DFT results

| Formula | Symmetry | Case | Functional | Remark | Result |
|---|---|---|---|---|---|
| vacancy-compensated Y-doped Hf0.5Zr0.5O2 in the antipolar Pbca structure, 6.25% Y on cation sites, 1.56% V_O on O sites | - | polar-phase (111) in-plane lattice, ε∥ = +1%, this phase in its lowest-energy epitaxial orientation, single quasirandom Hf15Zr15Y2O63 supercell | r2SCAN+rVV10 | - | cell volume divided by the number of cation sites 34.05 Å^3; mean in-plane stress (tensile positive) 4.0 GPa |
| Al7GaN8 | Cm, no. 8 | Mo interstitial, chemically ordered alloy | HSE06 | a lower state may be missing; less sure for a partly filled d or f shell; a charge may not be stable; the host's gap may be too narrow; this method missed its lab check | (2-/0) defect level above the top of the valence band 5.11 eV; (2-/0) defect level below the bottom of the conduction band 0.12 eV |
| single Re atom adsorbed on W(211) | - | - | GGA-PBEsol | - | dTS(ad–W), shortest, lowest-barrier hop 2.36 Å; adatom z coordinate at the saddle point of the easiest hop, with the clean surface's topmost atom at z = 0 1.07 Å; Bader charge at the saddle point of the lowest-barrier hop -0.54 e; magnitude of the adatom's Hirshfeld magnetic moment (spin only) at the easiest hop's transition state 0.00 μ_B |
| initially bare Ag(100), after adsorbing 6.0 Cl per nm² | - | removal of one surface atom as Ag(g), 1.33 nm² cell | r2SCAN+rVV10 | not checked against measurements; an upper bound | removal energy at the easiest site found, with any ligands taken from the surface 3.60 eV |
| dissociation step *COH → *OH + *C on the (211) facet of Rh | - | - | harmonic transition-state theory on r2SCAN+rVV10//rev-vdW-DF2 | the same calculation in rev-vdW-DF2 missed its lab check on barriers; the slab's lower magnetic state isn't used | log10 k_fwd (s⁻¹) at 200 °C 3.3; log10 k_fwd (s⁻¹) at 300 °C 4.9; log10 k_fwd (s⁻¹) at 400 °C 6.0; log10 of the backward rate constant in site⁻¹ s⁻¹ at 300 °C and unit coverages -1.3 |
| clean Si0.5Ge0.5(001)-2×1 | - | band of the bend of SiH bonded to Ge and two Si (2 modes per cell) at the reacting site after the step AsH3(g) → AsH2* + H* (at the two atoms of one dimer (bare Si and bare Si)), supercell cross-section 2.5 nm² | GGA-PBEsol | not checked against measurements; the product may have lower forms; rough, from few k-points | infrared intensity per cell, sum of the two in-plane polarizations 900 km/mol |
| binding of Cl⁻ to [CrCl3(H2O)3] in water to give [CrCl4(H2O)2]⁻ and H2O | - | - | ωB97M-V/SMD//B3LYP-D4 with 12 explicit outer waters | this method missed its lab check; the method's mean absolute error on like measurements is 1.8 log units | log₁₀ K_bind (25 °C) -2.5; ΔrG° at 25 °C 14.3 kJ mol⁻¹ |
| hydroxylated hexagonal La2O3(0001) with a surface OH concentration of 10.0 × 10¹⁴ cm⁻² | - | reaction O-H* + Hf(NEtMe)4 → O-Hf(NEtMe)3* + HNEtMe (first ligand exchange), periodic surface cell, 1.20 nm² | HSE06-D3(BJ)//r2SCAN+rVV10 | not checked against measurements | energy of adsorption before reaction, with negative values for bound states -2.20 eV; reaction energy after desorption of the gaseous product, relative to the separated reactants -2.67 eV; reaction energy for the lowest-energy site found, between separated reactants and separated products -2.85 eV; reaction energy excluding product desorption (separated reactants to adsorbed products) -3.10 eV; E_des of the gaseous product 0.44 eV |
| gas-phase dissociative electron attachment e⁻ + Ge(OH)(hfac) → Ge(OH)⁻ + hfac | - | hfac: hexafluoroacetylacetonato | ωB97M-V//ωB97X-D3(BJ) | not checked against measurements | thermochemical threshold at 0 K 3.67 eV |
| freestanding HfO2 membrane with (010) faces and 6 cation layers, derived from the monoclinic P21/c polymorph | - | 26 Å² surface cell with 2 O chemisorbed on each side of the slab in a peroxide configuration | r2SCAN+rVV10 | not checked against measurements | deviation of the cation interplanar spacing d_1,2 from its bulk value (planes indexed from the surface, averaged over the two film surfaces) -9.4 %; deviation of the cation interplanar spacing d_2,3 from its bulk value (planes indexed from the surface, averaged over the two film surfaces) 1.7 %; deviation of the cation interplanar spacing d_3,4 from its bulk value (planes indexed from the surface, averaged over the two film surfaces) -0.7 % |
| Al(N(CH3)2)2 adsorbed on Al-terminated θ-CuAl2(001) | - | - | rev-vdW-DF2 | - | ΔΦ (after minus before adsorption) at one adsorbate per 1.46 nm² -0.74 eV; highest-frequency harmonic mode of the adsorbate 2990 1/cm |
| alpha-quartz SiO2 | P3221 | interstitial Si, charge +3, spin 1/2, about C1 symmetry, nucleus: Si with 3 O at 1.58 to 1.78 Å and 1 Si at 2.61 Å, part of the defect and with the most spin | HSE06 | this charge is never the stable one; the isotropic part lacks core polarization | isotropic part of the ²⁹Si hyperfine tensor -1899 MHz; axial component b of the ²⁹Si hyperfine tensor (A∥ = a + 2b) -55.0 MHz |
| amorphous oxide with a metal composition of In:Ga:Zn = 5:1:3 | - | O atom (bonded to 4 In; 3.73 Å from the defect) at an O vacancy (charge 0; the missing O was bonded to 4 In; nearest metals In at 1.8 Å, In at 2.2 Å, In at 2.3 Å, In at 2.5 Å and In at 3.7 Å) | LAK on r2SCAN geometries | such values missed their lab check; a learned potential made the glass | C_Q (e²qQ/h) of ¹⁷O 0.77 MHz |
| wurtzite AlN with 41.7% Sc on the cation sublattice | - | (0001) film, +2% biaxial strain, Al28Sc20N48 SQS cell, homogeneous polarization switching via the h-BN-like structure | r²SCAN | not checked against measurements | ferroelectric switching energy barrier 81.7 meV per formula unit; reaction energy of polarization switching, E_final − E_initial, without dopant rearrangement -2.0 meV per formula unit |
| loss of a neutral Ru atom on electron ionization of gaseous Ru(N2) to leave N2⁺ and 2 free electrons | - | - | B2GP-PLYP-D3(BJ)//ωB97X-D3(BJ) | not checked against measurements; an atom's spin-orbit lowering may be too small | thermochemical threshold at 0 K 16.29 eV |
| clean (111) surface of aluminum | - | Cl atom (bonded to Al of the surface; Cl-surface Al 2.18 Å) of the adsorbed product of the step MoO2Cl* → MoO2* + Cl* (earlier: MoO2Cl2 dissociates at its bond to Cl), adsorption density 0.91 nm⁻² | r2SCAN ΔSCF on r2SCAN+rVV10 geometries | not checked against measurements; the product may have lower forms | ΔBE(Cl 2p3/2) vs. Cl bonded to Mo in MoO2Cl2(g) (adsorbate-free surface work function Φ added) -4.40 eV; Cl 2p3/2 BE shift, initial-state part (adsorbate-free surface WF added, reference: Cl bonded to Mo in gas-phase MoO2Cl2) -2.14 eV; Cl 2p3/2 BE shift due to final-state effects, referenced to Cl bound to Mo in MoO2Cl2 vapor (WF of the adsorbate-free surface added to the BE) -2.26 eV |